Task: estimate the HSE06 on r2SCAN geometries result for a Ga atom (bonded to 4 O; 2.38 Å from the defect) at interstitial H (charge +1; as a hydroxyl; nearest metals Ga at 2.4 Å, Ga at 2.5 Å, Zn at 2.7 Å, Ga at 3.0 Å and Ga at 3.1 Å) in InGaZnO4 in the amorphous phase (remark: such values missed their lab check; a learned potential made the glass; the sign means little, as η is near 1).
Answer: NQCC C_Q for Ga-71 17.2 MHz